{"formula": "Ti15Al6Bi2As", "sg": "Fmmm", "xc": "rev-vdW-DF2", "remark": "doubtful: it includes the strain energy of another functional's geometry", "ΔH_f [eV/atom]": -0.31}
{"formula": "Ca2Hf7O16", "sg": "R-3", "xc": "SOGGA", "remark": "doubtful: it includes the strain energy of another functional's geometry", "ΔH_f [eV/atom]": -3.54}
{"formula": "MgTa5O12", "sg": "C2", "xc": "SOGGA", "remark": "doubtful: it includes the strain energy of another functional's geometry", "ΔH_f [eV/atom]": -2.58}
{"formula": "MnTe5", "sg": "Cmmm", "xc": "r2SCAN meta-GGA", "remark": "not the ground state", "ΔH_f [eV/atom]": -0.16}
{"formula": "AgCu3Ga3", "sg": "I4mm", "xc": "r²SCAN+SOC", "ΔH_f [eV/atom]": 0.01}
{"formula": "MoNi2Cu", "sg": "I4/mmm", "xc": "MACE-MPA-0 (machine-learned potential)", "ΔH_f [eV/atom]": 0.06}
{"formula": "Ni2AgCu2In", "sg": "P3m1", "xc": "r2SCAN meta-GGA", "remark": "doubtful: it includes the strain energy of another functional's geometry", "ΔH_f [eV/atom]": 0.08}
{"formula": "Sc2In2P3F3", "sg": "C2", "xc": "DFT (PBEsol)", "ΔH_f [eV/atom]": -1.68}
{"formula": "Sc2RuRhCo4C2", "sg": "I4/mmm", "xc": "PET-OMat-S (machine-learned potential)", "ΔH_f [eV/atom]": -0.35}
{"formula": "Cd2Mg2SSe3", "sg": "P3m1", "xc": "DFT (PBEsol)", "ΔH_f [eV/atom]": -0.91}
{"formula": "Sn3SSe2Te3", "sg": "P3m1", "xc": "HSE06 hybrid DFT", "remark": "doubtful: it includes the strain energy of another functional's geometry", "ΔH_f [eV/atom]": -0.19}
{"formula": "LaTaN2O", "sg": "P4mm", "xc": "HSE06 hybrid DFT", "ΔH_f [eV/atom]": -2.01}
{"formula": "AlIn3N3As", "sg": "Pm", "xc": "rev-vdW-DF2", "ΔH_f [eV/atom]": -0.17}
{"formula": "Sn2InTe4", "sg": "P2/m", "xc": "DFT (PBEsol)", "ΔH_f [eV/atom]": -0.20}
{"formula": "ordered Zr0.8Ti0.2Zn", "sg": "P4/mmm", "xc": "DFT (PBEsol)", "ΔH_f [eV/atom]": -0.28}
{"formula": "selenium disulphide", "sg": "P63/mmc", "xc": "SCAN", "remark": "doubtful: it includes the strain energy of another functional's geometry", "ΔH_f [eV/atom]": 0.57}
{"formula": "MnCo2Ni", "sg": "I-4m2", "xc": "SevenNet-l3i5 (machine-learned potential)", "ΔH_f [eV/atom]": -0.01}
{"formula": "BaZn2O3", "sg": "Immm", "xc": "DFT-LDA", "ΔH_f [eV/atom]": -2.25}
{"formula": "TiW2Se4Te2", "sg": "P3m1", "xc": "HSE06 hybrid DFT", "remark": "doubtful: it includes the strain energy of another functional's geometry", "ΔH_f [eV/atom]": -0.57}
{"formula": "ZrPd2In5", "sg": "I4/mmm", "xc": "RPA@r²SCAN", "remark": "doubtful: it includes the strain energy of another functional's geometry", "ΔH_f [eV/atom]": -0.46}
{"formula": "LaLi2Au3", "sg": "P4/mmm", "xc": "DFT (PBEsol)", "ΔH_f [eV/atom]": -0.57}
{"formula": "RbK5As2", "sg": "P3m1", "xc": "DFT (PBEsol)", "ΔH_f [eV/atom]": -0.31}
{"formula": "NdSH", "sg": "P4/nmm", "xc": "DFT (PBEsol)", "ΔH_f [eV/atom]": -1.55}
{"formula": "Ta3Co4Ge4", "sg": "Immm", "xc": "SevenNet-l3i5 (machine-learned potential)", "ΔH_f [eV/atom]": -0.33}
{"formula": "Mo5Fe3", "sg": "Cmmm", "xc": "r2SCAN meta-GGA", "remark": "doubtful: it includes the strain energy of another functional's geometry", "ΔH_f [eV/atom]": 0.20}
{"formula": "MgHgZnS3", "sg": "P3m1", "xc": "DFT-LDA", "ΔH_f [eV/atom]": -0.87}
{"formula": "SnWSe4", "sg": "P2/m", "xc": "r²SCAN+rVV10", "remark": "doubtful: it includes the strain energy of another functional's geometry", "ΔH_f [eV/atom]": -0.33}
{"formula": "Mg5Au3", "sg": "Cmmm", "xc": "LAK", "remark": "doubtful: it includes the strain energy of another functional's geometry", "ΔH_f [eV/atom]": -0.45}
{"formula": "Ni2AuAl4", "sg": "R-3m", "xc": "SOGGA", "remark": "doubtful: it includes the strain energy of another functional's geometry", "ΔH_f [eV/atom]": -0.34}
{"formula": "Sn4Zn4Te3Se5", "sg": "Cmm2", "case": "Cmm2 ordering, 58% unlike pairs", "xc": "r²SCAN+rVV10", "ΔH_f [eV/atom]": -0.40}
{"formula": "NiSnBi", "sg": "R-3m", "xc": "r²SCAN+D3(BJ)", "ΔH_f [eV/atom]": -0.06}
{"formula": "Cd5Mg3Se6Te2", "sg": "R3m", "xc": "DFT (PBEsol)", "ΔH_f [eV/atom]": -0.74}